Calculations on the reaction C6H15Si* + H2O → C6H16OSi + H* at a full inhibitor layer of butyl(dimethylamino)dimethylsilane (bound by SiMe2(nBu)(NMe2) + H* → SiC6H15* + C2H7N; 2.5 per nm²) on a-HfO2 (6.7 OH/nm²) (in-plane cell area 1.19 nm², pressure of the gas 10 Pa) with transition-state theory on HSE06-D3(BJ)//r2SCAN+rVV10 (remark: r2SCAN+rVV10 missed its lab check on layers' densities and losses; one patch of a glass that a learned potential made; the saddle may be that of another motion; with estimated vibrations) yield a log10(k/s⁻¹) from the adsorbed state at 250 °C of 1.4.

With r2SCAN+rVV10, we obtain for the reaction Co(CO)3(NO) → Co(CO)2(NO)* + CO on amorphous SiO2 with 4.1 OH per nm² (1.45 nm² cell) (remark: one patch of a glass that a learned potential made; the slab has a lower form) a q_Bader of the reacting O atom at the transition state of -1.47 e, a q_Bader of the reacting Co atom at the transition state of 0.83 e and a q_Bader of the reacting C atom at the transition state of 1.18 e.

With rev-vdW-DF2//r2SCAN+rVV10, we obtain for an inhibitor layer of 3-hexyne (bound by hexyne + H* → C6H11*) on TiN(111) covered by a complete O layer continuing the N sublattice, with H on one third of the O atoms (1.62 nm² supercell) (remark: r2SCAN+rVV10 missed its lab check on layers' densities and losses) a saturation packing density, limited by available sites or by a loss of over 0.5 eV in energy gain relative to the first molecule of 3.1 molecules per nm².

With optB88-vdW//r2SCAN+rVV10, we obtain for the reaction [C4H6O2]H* + RuO4 → [C4H6O2]ORuO2(OH)* at a full inhibitor layer of butanoic acid (bound by nPrCOOH → C4H7O2* + ½ H2; 6.3 per nm²), less one molecule per cell, on bare Ru(0001) surface (1.57 nm² supercell) (remark: not checked against measurements; an unconfirmed saddle) a TS energy relative to separated reactants of 0.58 eV.